{"formula": "H abstraction from CH3OH* forming CH3O* and H* on Rh(111) functionalized with 1.3 acac per nm²", "case": "1.57 nm² cell, acac: acetylacetonate", "xc": "rev-vdW-DF2", "remark": "this method missed its lab check on clean surfaces' barriers; any barrier to entering the layer is left out", "E_TS − E(gas-phase reactant) [eV]": 0.09}
{"formula": "adsorbed CH3CH2OH → adsorbed CH3CH2O + adsorbed H on Ir(111) bearing 2.5 Me-amd ligands per nm²", "case": "1.61 nm² cell, Me-amd: N,N'-dimethylacetamidinate", "xc": "r2SCAN+rVV10//rev-vdW-DF2", "remark": "the same calculation in rev-vdW-DF2 missed its lab check on clean surfaces' barriers; any barrier to entering the layer is left out", "E_TS − E(gas-phase reactant) [eV]": -0.25}
{"formula": "reaction AlI3* → AlI2* + I* on Al-terminated θ-CuAl2(001) precovered with 2.2 Me-amd per nm²", "case": "1.83 nm² cell, Me-amd: N,N'-dimethylacetamidinate", "xc": "rev-vdW-DF2", "remark": "this method missed its lab check on clean surfaces' barriers; the layer has a lower arrangement that the search missed; the layer rearranges into a higher form than its reference, and a lower one may exist", "E_TS − E(gas-phase reactant) [eV]": -2.13}
{"formula": "the reaction NiCp(NO)* → Ni(Cp)* + NO* on Al/Ni-terminated NiAl(110) precovered with 10.7 H per nm²", "case": "0.94 nm² cell", "xc": "r2SCAN+rVV10//rev-vdW-DF2", "remark": "the same calculation in rev-vdW-DF2 missed its lab check on clean surfaces' barriers; the barrier may be too high, as the path starts above the reactants' lowest state; the layer rearranges into a higher form than its reference, and a lower one may exist", "E_TS − E(gas-phase reactant) [eV]": -1.24, "ΔE_TS relative to the clean surface (gas-phase reference for both) [eV]": 0.63}
{"formula": "Ru(acac)3* -> Ru(CH3C(O)CHC(CH2)O)(acac)2* + H* on Ru(0001), C2H5 precoverage 3.1 per nm²", "case": "1.59 nm² cell, acac: acetylacetonate", "xc": "RPBE//rev-vdW-DF2", "remark": "any barrier to entering the layer is left out", "E_TS − E(gas-phase reactant) [eV]": 2.60}
{"formula": "the reaction SiI3CH3* → CH3* + SiI3* on Si/Ti-terminated C54-TiSi2(131) (axes a < b < c)", "xc": "optB88-vdW//rev-vdW-DF2", "remark": "the same calculation in rev-vdW-DF2 missed its lab check; it probably has a faster way to split; only an estimate, as no saddle converged", "E_TS − E(gas-phase reactant) [eV]": -2.06}
{"formula": "the reaction NiCp2* → Ni(Cp)* + (Cp)* on Ni/Si-terminated NiSi(111) precovered with 2.6 H per nm²", "case": "1.54 nm² cell", "xc": "RPBE//rev-vdW-DF2", "remark": "any barrier to entering the layer is left out; DFT didn't follow the whole path", "E_TS − E(gas-phase reactant) [eV]": 1.31}
{"formula": "reaction Sc(MeCp)3* → Sc(MeCp)2* + (MeCp)* on Al/Sc-terminated Al3Sc(111) precovered with 2.5 CH3CH(CH2)CH3 per nm²", "case": "2.03 nm² cell", "xc": "optB88-vdW//rev-vdW-DF2", "remark": "the same calculation in rev-vdW-DF2 missed its lab check on clean surfaces' barriers; the barrier may be too high, as the path starts above the reactants' lowest state; any barrier to entering the layer is left out; only an estimate, as no saddle converged", "E_TS − E(gas-phase reactant) [eV]": -0.56}
{"formula": "Co(CO)3(NO)* → Co(CO)2(NO)* + CO* on CoSi2(111) with Si termination and a N(CH3)2 precoverage of 2.7 per nm²", "case": "1.12 nm² cell", "xc": "RPBE//rev-vdW-DF2", "remark": "any barrier to entering the layer is left out; DFT didn't follow the whole path", "E_TS − E(gas-phase reactant) [eV]": 1.94}
{"formula": "SiHCl3* → SiCl3* + H* over Si-terminated tetragonal MoSi2(112) in the presence of 8.1 CO per nm²", "case": "1.24 nm² cell", "xc": "r2SCAN+rVV10//rev-vdW-DF2", "remark": "the same calculation in rev-vdW-DF2 missed its lab check on clean surfaces' barriers; the layer has a lower arrangement that the search missed; the surface itself rearranges; counts from the reactant's rearranged layer; the top may be too high, as its layer is in a higher form than the reactant's; may include a further rebuilding of the surface; any barrier to entering the layer is left out; only an estimate, as no saddle converged", "E_TS − E(gas-phase reactant) [eV]": 0.38}
{"formula": "splitting of surface-bound AlI3 into surface-bound AlI2 and I on the Al/Ir-terminated (110) face of IrAl already carrying 7.8 adsorbed chlorine atoms per square nanometer", "case": "1.02 nm² cell", "xc": "optB88-vdW//rev-vdW-DF2", "remark": "the same calculation in rev-vdW-DF2 missed its lab check on clean surfaces' barriers; the barrier may be too high, as the path starts above the reactants' lowest state; any barrier to entering the layer is left out; the saddle is mainly another motion than the bond's breaking", "E_TS − E(gas-phase reactant) [eV]": -0.23}
{"formula": "surface reaction CH3CH2I_ads → C2H5_ads + I_ads on Mo(110) with 5.3 × 10¹⁴ cm⁻² of preadsorbed Br", "case": "1.12 nm² cell", "xc": "r2SCAN+rVV10//rev-vdW-DF2", "remark": "the same calculation in rev-vdW-DF2 missed its lab check on clean surfaces' barriers; the layer rearranges into a higher form than its reference, and a lower one may exist; any barrier to entering the layer is left out", "E_TS − E(gas-phase reactant) [eV]": -0.48}
{"formula": "reaction Ru(acac)3* → Ru(acac)2* + acac* on Al-terminated RuAl(100) precovered with 2.5 CH3 per nm²", "case": "1.61 nm² cell, acac: acetylacetonate", "xc": "optB88-vdW//rev-vdW-DF2", "remark": "the same calculation in rev-vdW-DF2 missed its lab check on clean surfaces' barriers; any barrier to entering the layer is left out; DFT didn't follow the whole path", "E_TS − E(gas-phase reactant) [eV]": -3.95}
{"formula": "the reaction SiHCl3* → SiCl3* + H* on Si-terminated tetragonal WSi2(112) precovered with 8.0 Cl per nm²", "case": "1.24 nm² cell", "xc": "RPBE//rev-vdW-DF2", "remark": "the surface itself rearranges; counts from the reactant's rearranged layer; the top may be too high, as its layer is in a higher form than the reactant's; may include a further rebuilding of the surface", "E_TS − E(gas-phase reactant) [eV]": 4.41}
{"formula": "the reaction CO2* → CO* + O* on Si-terminated Mo3Si(110) precovered with 3.0 CO per nm²", "case": "1.35 nm² cell", "xc": "rev-vdW-DF2", "remark": "this method missed its lab check on clean surfaces' barriers; any barrier to entering the layer is left out", "E_TS − E(gas-phase reactant) [eV]": -0.07}
{"formula": "reaction Co(tmeda)Cl2* → Co(CH3N(CH2)CH2CH2N(CH3)CH3)Cl2* + H* on Co/Si-terminated CoSi(100) precovered with 14.1 Si per nm²", "case": "1.56 nm² cell, tmeda: tetramethylethylenediamine", "xc": "rev-vdW-DF2", "remark": "this method missed its lab check on clean surfaces' barriers; the surface itself rearranges", "E_TS − E(gas-phase reactant) [eV]": -0.58}
{"formula": "reaction Ni(CH2CHCH2)(Cp)* → Ni(CH2CHCH2)* + (Cp)* on Ni-terminated δ-Ni2Si(100) (axes b < a < c) precovered with 13.4 Si per nm²", "case": "1.05 nm² cell", "xc": "r2SCAN+rVV10//rev-vdW-DF2", "remark": "the same calculation in rev-vdW-DF2 missed its lab check on clean surfaces' barriers; DFT didn't follow the whole path", "E_TS − E(gas-phase reactant) [eV]": -2.06}
{"formula": "reaction SiCl4* → SiCl3* + Cl* on Ru/Si-terminated CsCl-type RuSi(110) precovered with 14.4 Si per nm²", "case": "0.97 nm² cell", "xc": "RPBE//rev-vdW-DF2", "remark": "DFT didn't follow the whole path", "E_TS − E(gas-phase reactant) [eV]": 1.36}
{"formula": "HCl* → Cl* + H* elementary step on the (10-12) facet of NbSi2 (Si termination, 13.7 F/nm² precoverage)", "case": "1.53 nm² cell", "xc": "r2SCAN+rVV10//rev-vdW-DF2", "remark": "the same calculation in rev-vdW-DF2 missed its lab check on clean surfaces' barriers; the surface itself rearranges; the layer rearranges into a higher form than its reference, and a lower one may exist; may include a further rebuilding of the surface; any barrier to entering the layer is left out", "E_TS − E(gas-phase reactant) [eV]": 0.06}
{"formula": "reaction RhF6* → RhF5* + F* on Si-terminated MnP-type RhSi(011) (axes b < a < c) precovered with 7.6 CH3 per nm²", "case": "1.58 nm² cell", "xc": "optB88-vdW//rev-vdW-DF2", "remark": "the same calculation in rev-vdW-DF2 missed its lab check on clean surfaces' barriers; the layer rearranges into a higher form than its reference, and a lower one may exist; the search may have missed a lower arrangement of the layer; any barrier to entering the layer is left out", "E_TS − E(gas-phase reactant) [eV]": -4.70}
{"formula": "reaction SiH3N(CH3)2* → SiH2N(CH3)2* + H* on Si-terminated PtSi(011) (axes b < a < c) precovered with 3.8 PF3 per nm²", "case": "1.58 nm² cell", "xc": "r2SCAN+rVV10//rev-vdW-DF2", "remark": "the same calculation in rev-vdW-DF2 missed its lab check on clean surfaces' barriers; counts from the reactant's rearranged layer; any barrier to entering the layer is left out", "E_TS − E(gas-phase reactant) [eV]": -0.84}